First-principles data

Formula	Case	Theory	Remark	Result
beta-silicon nitride	C replacing N next to P replacing Si (C_N–P_Si), 0 charge state, on the nitrogen site with 3 silicon neighbors between 1.73 and 1.74 Å	r2SCAN meta-GGA	-	q_Bader(N) for one atom 3.7 Å from the defect center -2.31 e
(101)-oriented α-cristobalite SiO₂ with a single-silanol surface concentration of 4.9 × 10¹⁴ cm⁻²	N atom (in C9H22N3, which has no bond to the surface; bonded to H and 2 C; donating an H bond to O) of reacted N,N'-diisopropyl-N'',N''-dimethylguanidine (turned into C9H22N3 (with H from the slab, with no bond to the surface)), adsorbate coverage of 0.61 per nm²	r²SCAN on r²SCAN+rVV10 geometries	other products may be lower	Bader charge on N in the ground state -1.36 e; atoms-in-molecules (AIM) charge on N with the core vacancy present and its charge counted -1.25 e; Bader electron gain ΔN of the adsorbate in response to core ionization (overestimates the transferred charge) 0.10
α-gallium nitride	W interstitial (Wᵢ), charge +4, atom: N with 1 W at 1.78 Å and 3 Ga at 2.02 to 2.18 Å, 1.8 Å from the defect	r2SCAN meta-GGA	-	ground-state Bader charge of N -1.36 e; shift in the QTAIM atomic charge of N from its value in the defect-free crystal 0.25 e
wurtzite aluminum nitride	Ga replacing Al next to a H interstitial (Ga_Al–Hᵢ), q = +1	r2SCAN meta-GGA	-	q_Bader(N) for one atom 3.4 Å from the defect center -2.40 e; q_Bader(N) for one atom 3.5 Å from the defect center -2.40 e; average net Bader charge of 4 aluminum atoms at a distance of 4.0 Å from the defect centre 2.41 e; q_Bader(Al) for one atom 4.5 Å from the defect center 2.41 e; q_Bader(N) for one atom 4.8 Å from the defect center -2.46 e; q_Bader(Al) for one atom 5.0 Å from the defect center 2.41 e
bare TiN(100)	surface N atom (bonded to 5 Ti, and to Ga of the adsorbate; 0.1 Å above the adsorbate-free surface's top heavy atom) beside intact adsorbed GaEt3, coverage 0.86 per nm²	r²SCAN on r²SCAN+rVV10 geometries	-	Bader charge on N in the ground state -1.80 e; atoms-in-molecules (AIM) charge on N with the core vacancy present and its charge counted -1.50 e